Computed values

* YGdRb₂Te₄ (P3̄m1, no. 164): r2SCAN+rVV10 dNN(Y–Te) 3.10 Å, dNN(Gd–Te) 3.12 Å, dNN(Rb–Te) 3.62 Å
* Cu₂PrGe₂ (I4/mmm, no. 139): DFT-r2SCAN dNN(Cu–Ge) 2.44 Å, dNN(Pr–Ge) 3.21 Å
* Zn₉Ca₃Ge₂ (Immm, no. 71): DFT-r2SCAN distance between nearest zinc atoms 2.55 Å, dNN(Zn–Ge) 2.57 Å, dNN(Ca–Zn) 3.07 Å
* CrOHF (P2₁2₁2₁, no. 19): r2SCAN+U dNN(O–H) 0.98 Å, dNN(H–F) 1.67 Å, dNN(Cr–F) 1.98 Å
* Cu₆Rh (R3̄m, no. 166): DFT-r2SCAN distance between nearest copper atoms 2.40 Å, dNN(Rh–Cu) 2.51 Å
* Tc₂AgLiO₈ (P3̄m1, no. 164): DFT-r2SCAN dNN(Tc–O) 1.70 Å, dNN(Li–O) 2.11 Å, dNN(Ag–O) 2.46 Å
* Ta₇LuO₁₉ (P6̄c2, no. 188): DFT-r2SCAN dNN(Ta–O) 1.91 Å, dNN(Lu–O) 2.36 Å
* Ce2CrIrP2O2 (P-4m2): DFT-r2SCAN dNN(Ce–O) 2.33 Å, dNN(Cr–P) 2.37 Å, dNN(Ir–P) 2.37 Å
* RbSr2CdF8 (Pmmm): DFT-r2SCAN distance between nearest fluorine atoms 1.92 Å, dNN(Cd–F) 2.38 Å, dNN(Sr–F) 2.44 Å, dNN(Rb–F) 2.76 Å
* AgCmSe₂ (P4̄2₁m, no. 113): r2SCAN+rVV10 dNN(Ag–Se) 2.73 Å, dNN(Cm–Se) 2.88 Å
* PdSe₂S₄Cl₂ (P1̄, no. 2): r2SCAN+rVV10 distance between nearest sulfur atoms 2.03 Å, dNN(Se–S) 2.26 Å, dNN(Pd–Cl) 2.31 Å
* Ag3Cr2TiSe6 (C2/m): DFT-r2SCAN dNN(Ag–Se) 2.48 Å, dNN(Cr–Se) 2.53 Å, dNN(Ti–Se) 2.58 Å
* Li₃BrCl₂ (Fdd2, no. 43): DFT-r2SCAN dNN(Li–Cl) 2.36 Å, dNN(Li–Br) 2.51 Å
* NiYBC (P4/nmm, no. 129): DFT-r2SCAN dNN(B–C) 1.49 Å, dNN(Ni–B) 2.09 Å, dNN(Y–C) 2.44 Å
* C₁₃H₁₆O₃ (P2₁, no. 4): r2SCAN+rVV10 dNN(C–H) 1.08 Å, dNN(C–O) 1.20 Å, distance between nearest carbon atoms 1.33 Å
* Co₄Hf₂ScSi₄ (Immm, no. 71): DFT-r2SCAN dNN(Co–Si) 2.31 Å, dNN(Hf–Si) 2.70 Å, dNN(Sc–Si) 2.73 Å
* PtCo₅ (Cmmm, no. 65): DFT-r2SCAN distance between nearest cobalt atoms 2.46 Å, dNN(Co–Pt) 2.55 Å
* ordered Ta₀.₅Nb₀.₅Ge₂ (C2/m, no. 12): DFT-r2SCAN dNN(Nb–Ge) 2.76 Å, dNN(Ta–Ge) 2.77 Å
* Cu₂Pd₂Ti₃As₄ (Pm, no. 6): DFT-r2SCAN dNN(Cu–As) 2.36 Å, dNN(Pd–As) 2.44 Å, dNN(Ti–As) 2.52 Å
* AuRu₆Nb₅ (Immm, no. 71): DFT-r2SCAN dNN(Nb–Ru) 2.64 Å, dNN(Ru–Au) 2.86 Å
* ZnTiMg₁₄ (P6̄m2, no. 187): DFT-r2SCAN dNN(Mg–Zn) 3.04 Å, distance between nearest magnesium atoms 3.05 Å, dNN(Mg–Ti) 3.09 Å
* Au₄Sc₂YSi₄ (Immm, no. 71): DFT-r2SCAN distance between nearest silicon atoms 2.38 Å, dNN(Au–Si) 2.45 Å, dNN(Sc–Si) 2.91 Å, dNN(Y–Si) 3.05 Å
* Bi2(SO4)3 (C2/c): DFT-r2SCAN dNN(S–O) 1.47 Å, dNN(Bi–O) 2.26 Å
* C₇H₁₃Cl₂N₃O₂ (P2₁, no. 4): r2SCAN+rVV10 dNN(H–N) 1.03 Å, dNN(C–H) 1.08 Å, dNN(C–O) 1.21 Å, distance between nearest carbon atoms 1.36 Å, dNN(H–Cl) 2.06 Å
* CrZr₂Si₂ (C2/m, no. 12): DFT-r2SCAN dNN(Cr–Si) 2.37 Å, distance between nearest silicon atoms 2.40 Å, dNN(Zr–Si) 2.74 Å
* Rb3Cu2CoF9 (C2): r2SCAN+U dNN(Cu–F) 1.89 Å, dNN(Co–F) 2.00 Å, dNN(Rb–F) 2.82 Å
* TcCs₂Br₄Cl₂ (C2/m, no. 12): r2SCAN+rVV10 dNN(Tc–Cl) 2.37 Å, dNN(Tc–Br) 2.52 Å, dNN(Cs–Br) 3.64 Å
* Ga₃Pt₄Ba₂Ge (P4̄m2, no. 115): DFT-r2SCAN dNN(Pt–Ga) 2.58 Å, dNN(Pt–Ge) 2.58 Å, dNN(Ba–Pt) 3.40 Å
* LaIrAl4Si2 (P4/mmm): DFT-r2SCAN distance between nearest silicon atoms 2.31 Å, dNN(Ir–Al) 2.51 Å, dNN(La–Si) 3.23 Å
* InZn₂Ba₃ (P4/mmm, no. 123): DFT-r2SCAN dNN(Ba–Zn) 3.55 Å, dNN(Ba–In) 3.65 Å
* Tc₂CsF₁₁ (Ibam, no. 72): DFT-r2SCAN dNN(Tc–F) 1.85 Å, dNN(Cs–F) 3.17 Å
* BiPd₄Ca₂Sb₃ (P4̄m2, no. 115): DFT-r2SCAN dNN(Pd–Sb) 2.57 Å, dNN(Pd–Bi) 2.76 Å, dNN(Ca–Pd) 3.40 Å